Simulation summary

Q: What does SevenNet-0 (machine-learned potential) give for SnGeSiO6 in No. 3?
A: The cell volume per atom is 17.6 Å^3/atom.

Task: estimate the DFT-PBE result for Ti3VO8 in No. 115 (+0.8% uniaxial strain along [001]).
Answer: total magnetic moment per atom 0.08 μB/atom

Q: What does PET-OMat-S (machine-learned potential) give for PdCu2AuSn2 in No. 107?
A: The bulk modulus B0 is 93 GPa.

Task: estimate the DFT-PBE result for Fe2Co2PtNi in No. 38 (-1% biaxial strain in the (001) plane).
Answer: DOS within ~0.4 eV of EF 0.971 states/eV per atom, spin polarization around the Fermi energy -58.36 %, max. atomic spin moment ms 2.786 μ_B, ΔE vs. the undeformed cell 1.108 meV atom⁻¹ and mean in-plane stress (negative in compression) -1.116 GPa